Simulation summary

Q: What does r2SCAN give for Ni3Sn-type Ti₃In (T/K = 300)?
A: The median mean free path (MFP) of heat-conducting phonons is 24 nm, the thermal-conductivity-weighted median phonon group velocity is 2.7 km s⁻¹ and the median lifetime of heat-carrying phonons is 8.9 ps.

Q: What does r2SCAN give for Na₃Y₃(BO₃)₄ (P6₃mc, hexagonal)?
A: The rms vibrational amplitude of sodium along a single axis at T = 298 K is 0.125 Å, the rms vibrational amplitude of yttrium along a single axis at T = 298 K is 0.074 Å, the rms vibrational amplitude of boron along a single axis at T = 298 K is 0.082 Å and the rms vibrational amplitude of oxygen along a single axis at T = 298 K is 0.104 Å.

Q: What does r2SCAN give for YHf₂N₃ (yttrium hafnium nitride) (P3̄m1, trigonal)?
A: The energy below which phonons contribute half of the electrical resistivity at 77 K is 17 meV.

Experimentally, KLuW2O8 (C2/c) has a refractive index of 2.03 (monoclinic I2/c, at 1000 nm, middle principal value).
Task: estimate the r2SCAN result for potassium lutetium double tungstate (C2/c, monoclinic).
Answer: electronic part of the relative permittivity (εel) 4.14, ionic part of the relative permittivity 8.83, RI 2.03, birefringence δ 0.084, R (below Eg) 0.116 and electronic polarizability 18.8 Å³ per formula unit

Task: estimate the r2SCAN+rVV10 result for BaLaCuSe₃ (barium lanthanum copper selenide) (Pnma, orthorhombic) (T/K = 300).
Answer: frequency at 50% cumulative lattice thermal conductivity for 100 nm grains 43 cm-1 and frequency at 90% cumulative lattice thermal conductivity for 100 nm grains 113 cm-1

Task: estimate the r2SCAN+SOC result for p-type transport in Sr₃GeO (Imma, orthorhombic) (remark: The undoped crystal's own electrons and holes change the coefficient by 10 μV/K or more up to 10¹⁸ per cm³ at 600 K and up to 10¹⁹ at 900 K, and the second set's often at heavier doping and lower temperature too. Those values hang on the gap, and on giving electrons and holes the same relaxation time. r2SCAN usually makes a gap too narrow. HSE06 gives these bands a gap of 0.56 eV).
Answer: thermoelectric power (TEP) at 900 K with doping of 1e+18 per cubic centimetre 66 μV/K, thermoelectric power (TEP) at 900 K with doping of 1e+19 per cubic centimetre 295 μV/K, thermoelectric power (TEP) at 900 K with doping of 1e+20 per cubic centimetre 193 μV/K and thermoelectric power (TEP) at 900 K with doping of 1e+21 per cubic centimetre 78 μV/K

Q: What does r2SCAN+SOC give for W₃Se₂S₄ (P3m1, trigonal) (remark: The undoped crystal's own electrons and holes change the coefficient by 10 μV/K or more up to 10¹⁹ per cm³ at 900 K, and the second set's often at heavier doping and lower temperature too. Those values hang on the gap, and on giving electrons and holes the same relaxation time. r2SCAN usually makes a gap too narrow. HSE06 gives these bands a gap of 1.06 eV)?
A: The intrinsic carrier concentration ni at T = 600 K is 3.2e+16 cm⁻³ and the intrinsic carrier concentration ni at T = 900 K is 8e+17 cm⁻³.

Q: What does r2SCAN give for Co₅MnSe₈ (cobalt manganese selenide) (F4̄3m, cubic) (T/K = 600)?
A: The phonon frequency below which 50% of the heat is carried is 56 cm-1 and the phonon frequency below which 90% of the heat is carried is 134 cm-1.